Si at the Σ7 STGB (boundary plane (21-30), tilt axis [0001]) in hcp Ru, 1.64 solute atoms/nm²; PBEsol (remark: the same calculation in r2SCAN missed its lab check); segregation energy from its most stable site in bulk Ru (negative if bound) (most stable site) -1.42 eV